RPBE on r2SCAN geometries predicts that Ag interstitial migration in molybdenum silicide MoSi2 in #139 (remark: not checked against measurements) has a migration barrier (within the (001) plane) of 2.38 eV and a migration barrier (in all three dimensions) of 3.02 eV.

HSE06 on r2SCAN geometries gives Co interstitial migration in titanium nitride TiN in #225 (remark: not checked against measurements; a hybrid on so coarse a k-mesh is unreliable in a metal) a migration barrier (in all three dimensions) of 1.08 eV.